First-principles data

ordered Ga1.5Al0.5Se0.5Te2.5 in Cm by HISS → calculated energy band gap 1.53 eV
LaIrAl(010) in Pnma, 8.5 Å thick layer by DFT-r2SCAN → calculated energy band gap 0.00 eV